DFT results

compound  case  method  net Bader charge of the reacting Ru atom at the TS [e]  net Bader charge of the reacting S atom at the TS [e]  net Bader charge of the reacting C atom at the TS [e]
bare Ru(0001) surface  reaction PhSH → S* + C6H5* + H* (in which further bonds part too; PhSH = benzenethiol), 1.01 nm² supercell  r²SCAN+rVV10  0.12  -0.10  -0.18